r²SCAN on r²SCAN+rVV10 geometries predicts that the reaction Zr-O + NH3 → Zr-NH2 + H-O of one molecule with one Zr-O bond in amorphous phase of ZrSiO4 (mean value for 3 representative bonds) (remark: barely checked against measurements; a learned potential made the glass; probably about 0.2 eV too low, to judge by coupled cluster on molecules; the search is unsure in glasses with a metal; at some sites the attacked bond doesn't fully break; at some sites it includes a lasting rearrangement of the glass) has an E_TS (vs. free gas + empty glass) of 2.33 eV.

r2SCAN meta-GGA gives CdTe (F-43m) ([210] tensile deformation with full transverse and shear relaxation) an elastic strain energy per atom under a tensile strain of 1% of 0.3 meV per atom, an elastic strain energy per atom under a tensile strain of 2.5% of 2.2 meV per atom, an elastic strain energy per atom under a tensile strain of 5% of 8.8 meV per atom, an elastic strain energy per atom under a tensile strain of 7.5% of 19.7 meV per atom, an elastic strain energy per atom under a tensile strain of 10% of 34.5 meV per atom and an elastic strain energy per atom under a tensile strain of 12.5% of 52.8 meV per atom.

LDA on r²SCAN+rVV10 geometries gives FE Hf0.5Zr0.5O2(111) (Pca2_1) between (111)-oriented iridium plates with no voltage across them (6 cation planes thick, ordered alloy, fcc Ir strained to fit the film, abrupt single-domain model, polarization counted from cubic fluorite, with 1/2 O removed for each outermost cation at its top interface) (remark: not checked against measurements; such voltages were far off in lab checks, mostly with the wrong sign) an internal bias voltage at zero displacement field (top minus bottom electron barrier height) of -0.17 V.

r²SCAN+rVV10 predicts that the reaction SiCl4 → SiCl3* + Cl* (dissociative adsorption) on clean Co(0001) (0.84 nm² slab cell) (remark: not checked against measurements; other bonds change too) has an energy of the product relative to the separated reactants of -2.25 eV.

r2SCAN meta-GGA gives B on Si's site at the perfect screw dislocation in SiC (F-43m) (Burgers vector 1/2⟨110⟩, line along ⟨110⟩, core structure: glide set, reconstructed with a double period, one defect per 12.3 Å of line) (remark: not checked against measurements) a core-site defect level (+1/0) above bulk E_v of 1.15 eV, a core-site defect level (0/-1) above bulk E_v of 1.28 eV, a charge transition level ε(+1/0) in the bulk, relative to the VBM of 0.01 eV and a charge transition level ε(0/-1) in the bulk, relative to the VBM of 0.13 eV.

HSE06-D3(BJ)//r²SCAN+rVV10 with a CCSD(T) cluster correction gives the etch step (*O)2(*SiCl)SiCl + Cl(g) → (*O)2SiCl2 + *SiCl• (Cl• breaking the Si-Si dimer bond; O inserted in two of its back bonds) on mono-Cl-terminated Si(100)-(2×1) (one Cl bonded to each dimer atom) (lateral cell area of 1.18 nm²) (remark: not checked against measurements; without the halogen atom's spin-orbit coupling) an adsorption energy before reaction (negative if bound) of -0.17 eV.

HSE06 on r²SCAN geometries predicts that an O atom (bonded to 4 In; 3.35 Å from the defect) at an O vacancy holding one H (charge +1; as H on metal; the missing O was bonded to 3 In and 1 Ga; nearest metals Ga at 1.9 Å, In at 2.3 Å, In at 2.5 Å, In at 2.8 Å and In at 3.5 Å) in amorphous indium gallium zinc oxide with an atomic ratio of In:Ga:Zn = 10:1:1 (remark: such values missed their lab check; a learned potential made the glass; the sign means little, as η is near 1) has a ¹⁷O C_Q of -2.75 MHz.

r²SCAN+rVV10 gives an O vacancy near the interface of HfO2/SiO2 on Si(001) (model 2) (2.6 Å into the amorphous SiO2 from interface 1, the upper (001) face of Si against SiO2, total charge 0, reaction: Si-Si + H2O → Si-OH + H-Si) (remark: one path at one site in one model; may include a change elsewhere in the stack; not checked against measurements) an E_a,fwd of 0.95 eV, an activation energy for the reverse reaction, E_a,r of 3.45 eV and an energy difference between final and initial states, E_f − E_i of -2.51 eV.